Calculated properties

At the MACE-MPA-0 (machine-learned potential) level, Sr2BiFeO6 (Fm-3m) (remark: not the ground state) shows a volume of 13.9 Å³/atom.
At the MACE-MPA-0 (machine-learned potential) level, HgCdMgSe3 (P3m1) (-1.6% (11-20) biaxial strain) shows an energy relative to the unstrained cell of 3.089 meV/atom and a mean in-plane stress, positive in tension of -1.044 GPa.